Simulation summary

Compound; Symmetry; System; Method; Remark; Highest optical phonon frequency at Γ [cm^-1]
SrNiAu2; R3m; -; DFT-HSE06; without LO-TO splitting; 193
ordered KBr0.5I0.5; R-3m; -; DFT-HSE06; without LO-TO splitting; 131
Ta3Ga2; P4/mbm; -; PET-OMAD-S (machine-learned potential); without LO-TO splitting; 305
In2Al2P3As; P3m1; -; DFT-r2SCAN; without LO-TO splitting; 439
L12 ZrRh3; Pm-3m; -; DFT-PBEsol; without LO-TO splitting; 216
K2GaF5; P4/mmm; in the unit cell of K2AlF5; r2SCAN+D3(BJ)-ATM; without LO-TO splitting; 705
TiNbAl; P63/mmc; +2.4% shear strain between [11-20] and [1-100]; DFT-PBEsol; without LO-TO splitting; 361
Ag2HfWO6; R-3; -; PET-OMAD-S (machine-learned potential); without LO-TO splitting; 871
Ga6Se5S; P3m1; +2.4% [1-100] uniaxial strain, lateral dimensions fixed; PET-OMAD-S+D3(BJ) (machine-learned potential); without LO-TO splitting; 320
fluorite-type SrCl2; Fm-3m; biaxially strained by -2.4% in the (111) plane; DFT-r2SCAN; without LO-TO splitting; 191
CoPS; Pmn21; -; PET-OMat-S (machine-learned potential); without LO-TO splitting; 447
ordered Mg0.75Cd0.25; Fm-3m; in the unit cell of Mg3Nd; SOGGA; without LO-TO splitting; 187
Nb4W; R-3m; -; DFT-HSE06; without LO-TO splitting; 223
Ca2AlAsO6; Fm-3m; -; DFT-PBEsol; without LO-TO splitting; 866
Ca2VO4; I4/mmm; on the lattice of Sr2VO4; SevenNet-l3i5 (machine-learned potential); without LO-TO splitting; 558
Ag3TaSSe3; R3m; -2.25% biaxial strain in the (0001) plane, other dimensions held; DFT-r2SCAN; without LO-TO splitting; 383